DFT (r2SCAN) predicts that the (Si_Ga–O_As) defect complex in ZB gallium monoarsenide (charge 0, Cs symmetry, atom: the defect's O, with 1 Si and 1 Ga as neighbours) has a largest wavenumber from the one-atom partial Hessian (rest of the lattice frozen) of 738 cm⁻¹, a ν̃_E (intermediate-stiffness axis, all other atoms fixed) of 265 cm⁻¹ and an Einstein wavenumber along the softest principal axis (all other atoms fixed) of 211 cm⁻¹.

optB88-vdW//rev-vdW-DF2 gives the reaction CH2CHCH2* → CH2CHCH* + H* on N/Ti-terminated TiN(100) (remark: not checked against measurements) a ΔrE for separately adsorbed species of 1.61 eV.